Simulation summary

AM05 run on Ti2RuB2 in P4/mbm, neutral Ru-on-Ti antisite, 30-atom cell, from the pure elements (remark: doubtful: it includes the strain energy of another functional's geometry) finished: formation energy = 2.3 eV
optPBE-vdW run on Hf2TiN2 in C2/m, S substituting for N (next to 5 Hf and 1 Ti), 1 in 12 finished: near-Fermi-level density of states (DOS, window half-width ≈ 0.4 eV) = 0.458 states/eV per atom
v2-sregTM run on ordered In0.6Ga0.4Te(110) slab in I4/mmm, tetragonal, t_film = 6.1 Å finished: vacuum work function = 4.4 eV
LDA run on Ba2Se3(110) slab in I4_1md, tetragonal, t_film = 12.8 Å finished: calculated VBM–CBM gap = 1.1 eV
LDA run on Mn3Co5Ni2 in P4/mmm, (110) surface, 3.4 Å film (remark: not the ground state) finished: near-Fermi-level density of states (DOS, window half-width ≈ 0.2 eV) = 1.293 states/eV per atom, degree of spin polarisation around EF = -44.78 %, largest atomic spin magnetic moment = 3.669 μ_B
HSE06 run on Ta3Ni4(100) slab in I4/mmm, tetragonal, t_film = 7.8 Å finished: near-Fermi-level density of states (DOS, window half-width ≈ 0.2 eV) = 0.547 states/eV per atom
r2SCAN run on Sc6Sb3AsSe2 in C2/m, neutral Sb-on-Se antisite, 36-atom cell, from the pure elements finished: formation energy = 1.5 eV
r²SCAN+rVV10 run on Fr2Ni3S4(110) slab in Fmmm, orthorhombic, t_film = 10.1 Å (remark: doubtful: it includes the strain energy of another functional's geometry) finished: surface energy σ = 0.9 J/m2
HSE12s run on wurtzite-derived BeSiN2(010) slab, t_film = 14.4 Å finished: calculated VBM–CBM gap = 5.0 eV
PBEsol run on double perovskite Ba2EuSbO6 finished: near-Fermi-level density of states (DOS, window half-width ≈ 0.4 eV) = 0.644 states/eV per atom, degree of spin polarisation around EF = 100 %, largest atomic spin magnetic moment = 5.986 μ_B
r2SCAN run on Sc2Pd3Sn2(11-20) slab in R3m, rhombohedral, t_film = 11.3 Å finished: average distance from each atom to its closest neighbor = 2.712 Å, film thickness t from the outermost nuclear positions = 9.359 Å, min. internuclear distance = 2.630 Å
LAK run on Ca2RhZn3 in R-3m, rhombohedral, V_Rh (q = 0) center, 24-atom supercell finished: near-Fermi-level density of states (DOS, window half-width ≈ 0.4 eV) = 0.514 states/eV per atom
r2SCAN run on PtAs in P63/mmc, (10-10) surface, 13.4 Å film finished: vacuum work function = 4.9 eV
PBEsol run on V3Mo3Sn2 in R32, rhombohedral, Vac_Mo (q = 0) center, 32-atom supercell finished: near-Fermi-level density of states (DOS, window half-width ≈ 0.4 eV) = 0.748 states/eV per atom
r2SCAN run on ordered SnMoS3.5Te0.5 in Cm, monoclinic, Se_S center (site 4 of 5), substituted fraction x = 1/28 finished: near-Fermi-level density of states (DOS, window half-width ≈ 0.4 eV) = 0.381 states/eV per atom
HSE06 run on MgZrSb, (001)-oriented film, thickness t ≈ 7 Å (ordered-cell indices), Y substitution at the outermost Mg sites finished: calculated VBM–CBM gap = 0.0 eV
OFR2 run on TiV3O6 in R3, rhombohedral (remark: doubtful: it includes the strain energy of another functional's geometry) finished: formation energy = -2.6 eV/atom
PBEsol run on ordered NbMo2.5W0.5 in Immm, orthorhombic finished: longitudinal sound velocity vl (polycrystalline) = 6.097 km/s, S-wave velocity of the polycrystalline material = 3.209 km/s, Debye temperature (elastic) = 425.3 K
TM run on TiNiCu2(100) slab in P4/nmm, tetragonal, t_film = 9.2 Å (remark: doubtful: it includes the strain energy of another functional's geometry) finished: surface energy σ = 2.6 J/m2
BEEF-vdW run on Ti2Ru4Ni2AlSi3 in I4mm finished: near-Fermi-level density of states (DOS, window half-width ≈ 0.4 eV) = 0.546 states/eV per atom
HSE06 run on MoRuNi, (010)-oriented film, thickness t ≈ 8 Å (ordered-cell indices), Co substitution at the outermost Ni sites finished: near-Fermi-level density of states (DOS, window half-width ≈ 0.2 eV) = 0.513 states/eV per atom, degree of spin polarisation around EF = -3.48 %, largest atomic spin magnetic moment = 2.043 μ_B
r2SCAN run on Cr2Hf2C3 in R3m (remark: doubtful) finished: elastic stiffness constant C44 = 105.8 GPa, Poisson's ratio (Voigt–Reuss–Hill average) = 0.240
HISS run on NiPS(010) slab in P2_1/c, monoclinic, t_film = 10.9 Å (remark: doubtful) finished: CBM depth below vacuum = 5.8 eV
B3PW91 run on CdRhF6 in R-3, rhombohedral finished: calculated energy separation between the highest filled and lowest empty states = 2.304 eV, largest atomic spin magnetic moment = 0.776 μ_B
TASK run on Ga2AlN2P in P3m1, trigonal, Sn_Ga center (next to 4 N), substituted fraction x = 1/8 finished: near-Fermi-level density of states (DOS, window half-width ≈ 0.4 eV) = 0.097 states/eV per atom
HSE06 run on PdAu2Zn5 in C2/m, monoclinic, Ni_Pd center, substituted fraction x = 1/4 finished: near-Fermi-level density of states (DOS, window half-width ≈ 0.4 eV) = 0.202 states/eV per atom
HSE06 run on Mn5Si3-type Y5Si3, Na_Si center, substituted fraction x = 1/12 finished: substitution energy = 4.1 eV
PBEsol run on ordered In0.25Ga0.5Al0.25P in Pm, monoclinic, Zn_In center, substituted fraction x = 1/4 finished: substitution energy = 0.4 eV
MS0 run on 2H-NbSe2 in P6_3/mmc, hexagonal, N_Se center, substituted fraction x = 1/16 (remark: doubtful: the cells may differ in a second way, such as a distortion that only some of them made, so their differences needn't come from the stated change) finished: near-Fermi-level density of states (DOS, window half-width ≈ 0.4 eV) = 0.641 states/eV per atom
PBEsol run on Mn2CuCoSe4 in P-42m, tetragonal (remark: doubtful) finished: magnetic moment = 0.8 μ_B/atom
r2SCAN run on GaAl4P2Sb3 in Imm2, neutral Sb vacancy (next to 4 Al), 30-atom cell, from the pure elements finished: formation energy = 3.6 eV
HSE06 run on CdAlSbTe in R3m, Zn substituting for Cd, 1 in 7 (remark: doubtful: it includes the strain energy of another functional's geometry) finished: substitution energy = -0.1 eV